DFT results

Task: estimate the B3LYP result for N substituting for Se (site 1 of 3) in nevskite (BiSe) in P-3m1 (1 in 18) (remark: doubtful).
Answer: net spin magnetic moment per cell 0.000 μ_B and largest atomic spin magnetic moment 0.000 μ_B

Q: What does DFT-LDA give for P_S (next to 1 Hg and 3 Mg) in MgHgS2 (magnesium mercury sulfide) in R3m, #160 (1 in 14) (remark: doubtful)?
A: The net spin magnetic moment per cell is 0.492 μ_B and the largest atomic spin magnetic moment is 0.190 μ_B.

Q: What does DFT-LDA give for Pb_Rh in delafossite CuRhO2 (1 in 7) (remark: doubtful)?
A: The net spin magnetic moment per cell is 0.373 μ_B and the largest atomic spin magnetic moment is 0.027 μ_B.

Task: estimate the DFT (PBEsol) result for neutral V_Mg in MgNiTi2O6 (magnesium nickel titanium oxide) in R3, #146 (40-atom cell).
Answer: net spin magnetic moment per cell 6.001 μ_B and largest atomic spin magnetic moment 1.374 μ_B

Q: What does DFT (PBEsol) give for neutral V_Zr in HZO in P-4m2, #115 (24-atom cell)?
A: The net spin magnetic moment per cell is 4 μ_B and the largest atomic spin magnetic moment is 0.552 μ_B.

Task: estimate the r2SCAN meta-GGA result for neutral V_In in InAl2GaO6 (indium aluminum gallium oxide) in R3, #146 (40-atom cell).
Answer: net spin magnetic moment per cell 3 μ_B and largest atomic spin magnetic moment 0.611 μ_B

Q: What does rev-vdW-DF2 give for H substituting for O (site 2 of 3) in MoO3-II in P21/m (1 in 24) (remark: doubtful: the moment doesn't fit the electron count, so bands are partly filled on this k-mesh)?
A: The net spin magnetic moment per cell is 0.554 μ_B and the largest atomic spin magnetic moment is 0.132 μ_B.

Q: What does r2SCAN meta-GGA give for N_O (next to 1 Nb and 1 Ta) in TaNbO5 (tantalum niobium oxide) in P21/m, #11 (1 in 20)?
A: The net spin magnetic moment per cell is 1 μ_B and the largest atomic spin magnetic moment is 0.588 μ_B.

Q: What does DFT (PBE) give for N_O (site 3 of 6) in Hf3ZrO8 (hafnium zirconium oxide) in Pmm2, #25 (12.5% N) (remark: doubtful: the moment doesn't fit the electron count, so bands are partly filled on this k-mesh)?
A: The net spin magnetic moment per cell is 0.619 μ_B and the largest atomic spin magnetic moment is 0.270 μ_B.

Task: estimate the r2SCAN meta-GGA result for neutral V_N (next to 1 In, 4 Sc and 1 Y) in YScInN3 (yttrium scandium indium nitride) in I4mm, #107 (30-atom cell) (remark: doubtful).
Answer: net spin magnetic moment per cell 0.123 μ_B and largest atomic spin magnetic moment 0.013 μ_B

Q: What does vdW-DF give for a neutral K vacancy in KLaTi2O6 in P4/mmm (40-atom cell) (remark: doubtful)?
A: The net spin magnetic moment per cell is 0.000 μ_B and the largest atomic spin magnetic moment is 0.000 μ_B.

Q: What does WC give for neutral V_Ga (site 3 of 3) in Ga3AlN4 (gallium aluminum nitride) in P3m1, #156 (32-atom cell) (remark: doubtful: the moment doesn't fit the electron count, so bands are partly filled on this k-mesh)?
A: The net spin magnetic moment per cell is 2.707 μ_B and the largest atomic spin magnetic moment is 0.560 μ_B.

Task: estimate the WC result for Ag_Sr in SrCdF4 (strontium cadmium fluoride) in R-3m, #166 (1 in 4) (remark: doubtful).
Answer: net spin magnetic moment per cell 1 μ_B and largest atomic spin magnetic moment 0.547 μ_B

Q: What does DFT (PBEsol) give for In_Ge in zirconium germanate in P4/nbm, #125 (1 in 4)?
A: The net spin magnetic moment per cell is 1 μ_B and the largest atomic spin magnetic moment is 0.093 μ_B.

Q: What does DFT (PBE) give for C substituting for N (site 2 of 2) in beta-Si3N4 in P63/m (1 in 16)?
A: The net spin magnetic moment per cell is 0.999 μ_B and the largest atomic spin magnetic moment is 0.359 μ_B.

Q: What does DFT (PBEsol) give for neutral V_N (next to 3 Al and 1 In) in In2GaAl3N6 (indium gallium aluminum nitride) in Cm, #8 (36-atom cell) (remark: doubtful)?
A: The net spin magnetic moment per cell is 0.182 μ_B and the largest atomic spin magnetic moment is 0.006 μ_B.

Q: What does DFT-LDA give for neutral V_P (site 1 of 4) in Al5P4As in R3m, #160 (30-atom cell) (remark: doubtful)?
A: The net spin magnetic moment per cell is 0.333 μ_B and the largest atomic spin magnetic moment is 0.098 μ_B.

Q: What does PBE+D3(BJ) give for Sb_W in WMoSe4 (tungsten molybdenum selenide) in P-6m2, #187 (1 in 4) (remark: doubtful: the cell isn't fully relaxed)?
A: The net spin magnetic moment per cell is 0.982 μ_B and the largest atomic spin magnetic moment is 0.194 μ_B.

Task: estimate the DFT (PBE) result for Bi_Te (next to 4 Cd) in MgCdZnTe3 (magnesium cadmium zinc telluride) in P3m1, #156 (1 in 18) (remark: doubtful: the moment doesn't fit the electron count, so bands are partly filled on this k-mesh).
Answer: net spin magnetic moment per cell 0.556 μ_B and largest atomic spin magnetic moment 0.127 μ_B

Q: What does DFT (PBE) give for neutral B_C in B2CSe in R3m, #160 (28-atom cell) (remark: doubtful: the moment doesn't fit the electron count, so bands are partly filled on this k-mesh)?
A: The net spin magnetic moment per cell is 0.553 μ_B and the largest atomic spin magnetic moment is 0.021 μ_B.

Task: estimate the revTPSS result for neutral V_B in SrAl2B2O7 in R32, #155 (36-atom cell).
Answer: net spin magnetic moment per cell 3 μ_B and largest atomic spin magnetic moment 0.770 μ_B

Task: estimate the r²SCAN+D3(BJ) result for S_Cl in cesium chloride in Cmmm, #65 (under -3% of biaxial strain in the (110) plane, 25% S).
Answer: net spin magnetic moment per cell 1 μ_B and largest atomic spin magnetic moment 0.462 μ_B

Q: What does r²SCAN+D3(BJ)-ATM give for Nb substituting for Si (site 1 of 2) in HfZrSi2O8 in Cm (1 in 6)?
A: The net spin magnetic moment per cell is 1 μ_B and the largest atomic spin magnetic moment is 0.358 μ_B.

Task: estimate the r2SCAN meta-GGA result for Ag_Ca in CaMgF4 (calcium magnesium fluoride) in P4/mmm, #123 (1 in 4).
Answer: net spin magnetic moment per cell 0.999 μ_B and largest atomic spin magnetic moment 0.596 μ_B

Task: estimate the PBE+D3 result for neutral V_N in germanium nitride in I-43d, #220 (28-atom cell).
Answer: net spin magnetic moment per cell 0.919 μ_B and largest atomic spin magnetic moment 0.149 μ_B

Task: estimate the r2SCAN meta-GGA result for C_N (site 4 of 6) in InAl5N6 (indium aluminum nitride) in P3m1, #156 (16.7% C) (remark: doubtful: the moment doesn't fit the electron count, so bands are partly filled on this k-mesh).
Answer: net spin magnetic moment per cell 0.781 μ_B and largest atomic spin magnetic moment 0.387 μ_B

Q: What does LAK give for Pd_Cr in thiospinel magnesium thiochromite (25% Pd)?
A: The net spin magnetic moment per cell is 8.094 μ_B and the largest atomic spin magnetic moment is 3.009 μ_B.

Task: estimate the HSE06 hybrid DFT result for Sb_Se (site 1 of 3) in SnSSe in Cm, #8 (1 in 9).
Answer: net spin magnetic moment per cell 1 μ_B and largest atomic spin magnetic moment 0.246 μ_B

Task: estimate the rev-vdW-DF2+U result for Fe_Zn (site 1 of 2) in MgZn4O5 (magnesium zinc oxide) in Imm2, #44 (25% Fe).
Answer: net spin magnetic moment per cell 4 μ_B and largest atomic spin magnetic moment 3.734 μ_B

Task: estimate the vdW-DF-cx result for Cl_S in antifluorite lithium sulfide (5% Cl) (remark: doubtful).
Answer: net spin magnetic moment per cell 0.071 μ_B and largest atomic spin magnetic moment 0.002 μ_B

Q: What does DFT (PBE) give for neutral V_P (site 1 of 2) in MgP2Mo2O10 in P1, #1 (30-atom cell)?
A: The net spin magnetic moment per cell is 3 μ_B.

Q: What does DFT-LDA give for neutral V_Zr in ZrTiGe2O8 in Immm, #71 (48-atom cell) (remark: doubtful: the moment doesn't fit the electron count, so bands are partly filled on this k-mesh)?
A: The net spin magnetic moment per cell is 2.888 μ_B and the largest atomic spin magnetic moment is 0.574 μ_B.